Compound	Space group	Case	Theory	Electron effective mass [electron masses]
KLaSn2O6	I-42m	+1% biaxial strain in the (001) plane	PBEsol	0.32
tetragonal AgZn₂AlTe₄	No. 121	-	r2SCAN	0.13